Within HSE06 hybrid DFT, a neutral nitrogen interstitial (N_i) in MgRhIn2 in Cmcm, No. 63 (24-atom cell, from the pure elements) (remark: doubtful: it includes the strain energy of another functional's geometry) is found to have a formation energy of 1.18 eV.
Within DFT-LDA, a nanosheet of nickel(II) chloride in P6_3mc, No. 186 (2 layers) is found to have a magnetic moment of 0.67 μB per atom.
ZrPdAg in P6_3/mmc, No. 194 was studied in EAM (force field) (remark: without LO-TO splitting), where its highest zone-center phonon equals 201 cm⁻¹.
Within DFT (PBEsol), neutral antisite manganese on the gallium sublattice (Mn_Ga) in Mn2FeGa in P4/mmm, No. 123 (32-atom cell) (remark: doubtful) is found to have a mean outward shift of the defect site's first shell of neighbours of -0.020 Å and a largest shift of a host atom of 0.031 Å.
Zn8BS9 in Cm, No. 8 (close pair) was studied in r2SCAN+D3(BJ), where its calculated widest gap near the Fermi level equals 2.444 eV and its calculated gap between filled and empty levels equals 0.051 eV.
Within PET-MAD-S 1.6 (machine-learned potential), neutral antisite aluminum on the hafnium sublattice (Al_Hf) in Hf2Zr2Al3 in Cmmm, No. 65 (28-atom cell, from the pure elements) is found to have a formation energy of 0.58 eV.
A neutral Li interstitial in Hf2S2SeTe in P1 (24-atom cell) was studied in r2SCAN+D3(BJ), where its density of states within about 0.4 eV of the Fermi level equals 0.261 states/eV per atom.
Pt3CuAl6 in P3m1, No. 156 was studied in DFT (PBEsol), where its lowest optical phonon at the zone centre (negative if imaginary) equals 64.88 cm⁻¹.